Calculated properties

[r²SCAN+D3(BJ)] GeInSbSe (P3m1): D_calc = 5.437 g/cm^3, avg. NN distance rNN = 2.631 Å, cell length a = 4.075 Å, unit-cell edge length c = 8.243 Å, average distance from the In site to its 4 nearest neighbors = 2.642 Å